First-principles data

lithium sulfide Li$_2$S in P6$_3$/mmc, no. 194, (11$\bar{2}$0) face, film thickness 3.9 Å
functional: r²SCAN
ionisation energy: 4.87 eV

Mo$_2$TiSiC$_4$(11$\bar{2}$0) slab in P3m1, no. 156, film thickness 8.3 Å
functional: GGA-PBEsol
ionisation energy: 4.31 eV